{"formula": "pristine RuAl (110) facet", "case": "Ru atom (bonded to 7 C, and to 2 Al and 2 Ru of the surface) of intact adsorbed Ru(EtCp)2, coverage 1.00 per nm²", "xc": "PBEsol ΔSCF on r2SCAN+rVV10 geometries", "remark": "its lab check passed, but had no case like this; partly dissociated, with a bond stretched by over 18%; its calibration, in a metal, may not carry over; at best metastable, as a reacted form is lower; less sure for a transition metal in a compound", "Ru 3d5/2 binding energy (referenced to the Fermi level, calibrated to one measured line) [eV]": 279.64}
{"formula": "pristine ruthenium (0001) substrate", "case": "surface Ru atom (bonded to 9 Ru, and to N of the adsorbate; 0.1 Å above the adsorbate-free surface's top heavy atom) beside intact adsorbed Hf(NEtMe)4, coverage 0.63 per nm²", "xc": "r2SCAN ΔSCF on r2SCAN+rVV10 geometries", "remark": "its lab check passed, but had no case like this", "Ru 3d5/2 binding energy (referenced to the Fermi level, calibrated to one measured line) [eV]": 279.77, "binding energy offset of the ruthenium 3d5/2 photoemission peak from the substrate's own peak [eV]": -0.23, "initial-state contribution to the Ru 3d5/2 core-level shift relative to the substrate peak [eV]": -0.22, "Ru 3d5/2 core-level shift from the substrate line (final-state part only) [eV]": -0.01}